Simulation summary

Compound  Case  Method  Remark  Result
single F-for-O substitution in an amorphous oxide with cation composition In:Ga:Zn = 1:2:1  O site originally coordinated by Ga (1.83 Å), In (2.06 Å) and Zn (2.19 Å), E_F at the CBM, referenced to ½F2 and ½O2  HISS  a learned potential made the glass; not checked against measurements; one site in one model; may include the glass's own relaxation; includes a lasting rearrangement of the glass  formation energy of the defect in the -1 charge state -0.13 eV
SiH2N(C(CH3)(NCH3))(CH3)(ads) on Ru(10-15)  -  optB88-vdW//rev-vdW-DF2  the same calculation in rev-vdW-DF2 missed its lab check; some starts fell apart, so it may be short-lived  formation energy relative to CH4(g), NH3(g), SiH4(g) and H2(g) 0.13 eV
Ta(N(CH3)2)N adsorbed on N-terminated ε-TaN(10-11)  -  RPBE//rev-vdW-DF2  the same calculation in rev-vdW-DF2 missed its lab check  formation energy taking Ta(s), CH4(g), NH3(g) and H2(g) as the reference states 0.76 eV
CH3N(CH2)NH2 adsorbed on W(110)  -  optB88-vdW//rev-vdW-DF2  the same calculation in rev-vdW-DF2 missed its lab check  formation energy relative to CH4(g), NH3(g) and H2(g) 1.43 eV